Simulation summary

At the PBEsol level, SnMnF₆ (P1̄, No. 2) shows a largest single-site spin moment (m_max) of 4.287 μ_B.

At the PBEsol level, YLa₂MgN (P4/mmm, No. 123) shows an electronic density of states near the Fermi level (within about 0.2 eV) of 1.143 states/eV per atom, a polycrystalline shear modulus in the Voigt-Reuss-Hill approximation of 29.67 GPa, an E_Hill of 75.10 GPa, an elastic modulus C11 of 112.2 GPa, an elastic modulus C12 of 37.66 GPa and an elastic modulus C13 of 39.50 GPa.

At the PET-OMat-S (machine-learned potential) level, PbZnAg₂Te₄ (I4̄2m, No. 121) (at 3 GPa) shows an atomic volume of 32 Å3/atom.

At the r2SCAN level, KIF₂ (P6₃/mmc, No. 194) ((101̄0) biaxial strain, ε = +3%) shows an atomic volume of 27 Å3/atom.